First-principles data

## WMoS₄ (No. 160), +2.25% biaxial strain parallel to (0001), zero out-of-plane strain
r2SCAN results
hole effective mass (harmonic mean over directions): 0.581 m₀

## SnGeSi14 (P-42m)
WC results
remark: doubtful: the gap is so narrow that the bands may be inverted
hole effective mass (harmonic mean over directions): 0.224 m₀

## α-sodium hydroxide (No. 63), (001) biaxial strain, ε = +3%
PBEsol results
remark: doubtful
hole effective mass (harmonic mean over directions): 1.321 m₀

## CoHfO₃ (No. 148)
r2SCAN results
remark: doubtful
hole effective mass (harmonic mean over directions): 6.085 m₀

## antifluorite K2Se (Fm-3m), +1.5% biaxial strain in the (001) plane
r2SCAN results
remark: doubtful
hole effective mass (harmonic mean over directions): 3.123 m₀

## Ge3SiO8 (C2), -1% biaxial strain in the (001) plane
GLLB-SC results
hole effective mass (harmonic mean over directions): 2.827 m₀

## K3LaI6 (Fm-3m), on the lattice of K3LaBr6
vdW-DF-cx results
remark: doubtful
hole effective mass (harmonic mean over directions): 0.972 m₀

## Li₂TaNbO₆ (No. 146)
PBEsol results
hole effective mass (harmonic mean over directions): 2.099 m₀

## HfTi₂SiO₈ (No. 47)
optB88-vdW+U results
hole effective mass (harmonic mean over directions): 2.309 m₀

## CsCl-type CsH (Pm-3m), +0.75% shear strain between [110] and [001]
LDA results
remark: doubtful
hole effective mass (harmonic mean over directions): 0.352 m₀

## MgCdW₂O₈ (No. 3), uniaxially strained by +2.4% along [001]
PBE results
remark: doubtful
hole effective mass (harmonic mean over directions): 2.325 m₀

## ZrTi₃O₈ (No. 115), (110) biaxial strain, ε = -2.4%
PBE results
remark: doubtful
hole effective mass (harmonic mean over directions): 1.912 m₀

## potassium tetrafluoroaluminate (No. 65)
PBEsol results
remark: doubtful
hole effective mass (harmonic mean over directions): 2.605 m₀

## Rb₂N₂O₃S₃ (No. 6)
PBEsol results
remark: doubtful
hole effective mass (harmonic mean over directions): 4.648 m₀

## lanthanum yttrium oxide (No. 156), +1.5% axial strain along [0001] at fixed cross-section
PBEsol results
remark: doubtful
hole effective mass (harmonic mean over directions): 1.121 m₀

## CrF2 (P21/c), +2.25% uniaxial strain along [100], other dimensions held
PBEsol results
remark: doubtful
hole effective mass (harmonic mean over directions): 5.359 m₀

## YGaN₂ (No. 166)
PBEsol results
hole effective mass (harmonic mean over directions): 0.673 m₀
G_VRH: 46.32 GPa
VRH-averaged elastic modulus E: 128.3 GPa
elastic stiffness constant C11: 319.8 GPa
elastic stiffness constant C12: 145.5 GPa

## W₂SSe₃, ultrathin sheet, +3% in-plane uniaxial strain perpendicular to the shortest lattice vector
r2SCAN results
remark: doubtful
hole effective mass (harmonic mean over directions): 0.404 m₀

## LiCd₅O₃F₅ (No. 160), (0001) biaxial strain, ε = +0.5%
PBEsol results
remark: doubtful
hole effective mass (harmonic mean over directions): 1.751 m₀

## Hf₂Zr₃O₁₀ (No. 139)
PBE results
remark: doubtful
hole effective mass (harmonic mean over directions): 0.729 m₀

## ScAl₃O₆ (No. 146), (0001) biaxial strain, ε = -0.5%
rSCAN results
remark: doubtful
hole effective mass (harmonic mean over directions): 2.886 m₀

## Sn5S2SeTe2 (I4mm), on the lattice of Pb5S2SeTe2
optB88-vdW results
hole effective mass (harmonic mean over directions): 0.402 m₀

## InGaP₂ (No. 8), 1.5 GPa
r2SCAN results
hole effective mass (harmonic mean over directions): 0.217 m₀

## TiSiO4 (F-43m)
RPBE results
remark: doubtful
hole effective mass (harmonic mean over directions): 1.674 m₀

## Sc₂InN₃ (No. 164), uniaxially strained by +1% along [0001]
PBEsol results
hole effective mass (harmonic mean over directions): 0.408 m₀
E(ε) − E(0): 1.269 meV atom⁻¹
tension-positive uniaxial stress: 3.459 GPa

## ScSbO₄ (No. 82)
PBEsol results
remark: doubtful
hole effective mass (harmonic mean over directions): 4.190 m₀

## bulk Janus 3R-MoSSe, (0001) biaxial strain, ε = -2%
GFN1-xTB (tight binding) results
remark: doubtful: it relaxed to a cell whose proportions differ from the given one's by over 8%
hole effective mass (harmonic mean over directions): 1.239 m₀
E(ε) − E(0): 8.267 meV atom⁻¹
avg. in-plane stress (+ = tension): -3.642 GPa

## Pb₃ZrTi₂O₉ (No. 99), (001) biaxial strain, ε = +2.25%
PBE+U results
hole effective mass (harmonic mean over directions): 0.579 m₀

## SiGe5N8 (Cc)
PBEsol results
remark: doubtful
hole effective mass (harmonic mean over directions): 1.483 m₀

## CaAl₂ZrO₆ (No. 155), 4.5 GPa
PBE results
hole effective mass (harmonic mean over directions): 0.972 m₀

## KNaPt₄Se₃S₃ (No. 8), (001) biaxial strain, ε = +0.8%
PBE results
remark: doubtful
hole effective mass (harmonic mean over directions): 1.235 m₀

## In₂GaAlP₄ (No. 115), (001) biaxial strain, ε = -1%
GLLB-SC results
hole effective mass (harmonic mean over directions): 0.260 m₀